Simulation summary

## t-phase HfO₂ (space group P42/nmc) with 12.5 cation% In and 12.5 cation% Nb, cell and ions relaxed to zero stress, single Hf₂₄In₄Nb₄O₆₄ SQS cell
r2SCAN+rVV10 results
remark: the tetragonal cell is distorted, and is tetragonal only on average
mass per unit volume: 9.521 g/cm³
effective polar phonon frequency: 204 1/cm